When β-zinc metaphosphate is calculated with r2SCAN, the elastic constant (C46) is -6.1 GPa.

We ran r2SCAN+rVV10 shifted to the HSE06 gap on Ca$_{5}$Sb$_{2}$As$_{2}$ [Cmce] and found that its refractive index at 589 nm (along a) is 3.56, its refractive index at 589 nm (along b) is 3.63 and its refractive index at 589 nm (along c) is 3.78.

When MgNiZn$_{4}$ [Pmma] is calculated with r2SCAN, the quadrupole coupling size (Ni) is 3.29 MHz and the highest NQR line (Ni) is 1.87 MHz.

When ferric arsenate [P$\bar{1}$] is calculated with r2SCAN+U, the electron density of states mass is 15 m_e, the effective density of conduction states at 300 K is 1.4e+21 per cm³, the distance to the next conduction band of its spin is 0.00 eV, the hole mass is 7.7 m_e, the hole density of states mass is 12 m_e and the effective density of valence states at 300 K is 9.8e+20 per cm³.

When CsRb$_{2}$GdF$_{6}$ [C2/m] is calculated with r2SCAN, the calculated least direct gap is 5.90 eV.

We ran HSE06 on La$_{2}$MgAlSe$_{5}$ [Cmc2$_{1}$] and found that its calculated band gap is 0.00 eV.

We ran r2SCAN on TiIrPdGa [I$\bar{4}$m2] and found that its shear modulus is 82.8 GPa, its Young's modulus is 220 GPa, its Poisson ratio is 0.33, its density is 11.9 g/cm³, its hydrostatic bulk modulus is 214 GPa and its universal anisotropy index is 0.99.

We ran r2SCAN on La$_{2}$Ru$_{3}$RhGe$_{4}$ [P$\bar{4}$m2] and found that its volume is 18.8 Å³/atom.

When Ag$_{5}$Au$_{3}$S$_{4}$ [P1] is calculated with r2SCAN shifted to the HSE06 gap, the refractive index at 589 nm (at 51° from a) is 3.04, the refractive index at 589 nm (at 22° from b) is 3.13 and the refractive index at 589 nm (at 32° from c) is 3.21.

When La$_{3}$YO$_{6}$ [Ia$\bar{3}$] is calculated with r2SCAN, the bulk over shear modulus is 2.67, the longitudinal sound speed is 5.68 km/s, the transverse sound speed is 2.84 km/s, the mean sound speed is 3.18 km/s, the Debye temperature is 365 K and the minimum lattice thermal conductivity is 0.94 W/(m K).

When Ti$_{2}$I$_{3}$Cl [Pmn2$_{1}$] is calculated with r2SCAN+U+rVV10 shifted to the HSE06 gap, the calculated onset above band gap is 0.14 eV, the onset of direct absorption at 10 per μm is 4.45 eV, the direct absorption at 589 nm is 0.00 per μm and the efficiency of an ideal solar cell 0.5 μm thick by direct absorption is 8.2 %.

We ran r2SCAN on PdPt$_{3}$Ga$_{2}$ [Pmc2$_{1}$] and found that its states at Fermi level with spin-orbit coupling is 0.43 per eV per atom.

We ran r2SCAN on Mo$_{3}$Mn [Pm$\bar{3}$n] and found that its interband ε2 (0.5 eV) is 142, its interband ε2 (0.75 eV) is 96, its interband ε2 (1 eV) is 78, its interband ε2 (1.25 eV) is 63, its interband ε2 (1.5 eV) is 50 and its interband ε2 (2 eV) is 36.

We ran r2SCAN on the 119Sn Mössbauer parameters of ScNiPtSn [F$\bar{4}$3m] and found that its isomer shift against CaSnO3 or SnO2 (Sn) is 1.31 mm/s and its quadrupole splitting (Sn) is 0.00 mm/s.

When YCu2Sn2 [P21/m] is calculated with r2SCAN, the mean Bader charge (Y) is 1.70 e, the mean Bader charge (Cu) is -0.52 e and the mean Bader charge (Sn) is -0.33 e.

When Ta$_{5}$Ir$_{4}$Au [P4/mmm] is calculated with r2SCAN, the plasma frequency is 6.33 eV, the rms Fermi velocity is 5.88 ×10⁵ m/s, the resistivity times mean free path is 7.62 ×10⁻¹⁶ Ω m², the lowest plasma frequency is 5.09 eV, the highest plasma frequency is 6.86 eV and the resistivity times mean free path along best axis is 6.27 ×10⁻¹⁶ Ω m².

We ran r2SCAN on Fe3Rh13 [Amm2] and found that its volume is 13.5 Å³/atom.

When MgHfPd [P4/nmm] is calculated with r2SCAN, the states at Fermi level with spin-orbit coupling is 0.52 per eV per atom.

When Cu$_{2}$ZnSiTe$_{3}$S [Cm] is calculated with r2SCAN, the electron effective mass is 0.27 m_e.

We ran r2SCAN+rVV10 shifted to the HSE06 gap on C$_{14}$H$_{20}$CoN$_{8}$O$_{8}$ [P$\bar{1}$] and found that its calculated onset above band gap is 0.05 eV, its onset of direct absorption at 10 per μm is 4.51 eV, its direct absorption at 589 nm is 0.00 per μm and its efficiency of an ideal solar cell 0.5 μm thick by direct absorption is 7.5 %.

We ran r2SCAN+rVV10 on Zr$_{4}$GeTe$_{4}$ [C2/m] and found that its mean Bader basin volume (Zr) is 15.7 Å³, its mean Bader basin volume (Ge) is 26.1 Å³ and its mean Bader basin volume (Te) is 36.3 Å³.

When Rb2RhU3O12 [R-3m] is calculated with r2SCAN, the energy above hull is 75 meV/atom, the cohesive energy is 5.87 eV/atom, the density is 6.15 g/cm³ and the formation energy with spin-orbit coupling is -2.724 eV/atom.

We ran r2SCAN on Am$_{2}$Ti$_{2}$O$_{5}$S$_{2}$ [I4/mmm] and found that its states at the Fermi level per eV per atom of its element (Am 6d) is 0.016, its states at the Fermi level per eV per atom of its element (Am 5f) is 0.21, its states at the Fermi level per eV per atom of its element (Ti 3d) is 0.014, its states at the Fermi level per eV per atom of its element (O 2p) is 0.002 and its states at the Fermi level per eV per atom of its element (S 3p) is 0.067.

When Ni$_{2}$AlSi$_{3}$ [C222$_{1}$] is calculated with r2SCAN, the unscreened plasma energy of free electrons is 4.73 eV, the least unscreened plasma energy over polarisations is 3.35 eV, the lowest plasmon is 19.79 eV, the sunlight absorbed by an opaque piece is 48 %, the daylight through a 10 nm film is 24 % and the width of hyperbolic range is 0.00 eV.